Calculated properties

Cu2Te (C2/m), temperature: 40 / r2SCAN+rVV10 (remark: without scattering by electrons; metallic, and in good metals electrons carry most of the heat; the lattice part leaves out scattering by electrons, so may be too high) / lattice thermal conductivity in its best direction at 40 K by the Boltzmann equation in r2SCAN: 25.29 W/(m K) / mean lattice thermal conductivity with one isotope of each element at 40 K by the Boltzmann equation in r2SCAN: 20.05 W/(m K) / lattice thermal conductivity along a at 40 K by the Boltzmann equation in r2SCAN: 25.28 W/(m K) / lattice thermal conductivity along b at 40 K by the Boltzmann equation in r2SCAN: 24.27 W/(m K) / lattice thermal conductivity along c at 40 K by the Boltzmann equation in r2SCAN: 9.26 W/(m K)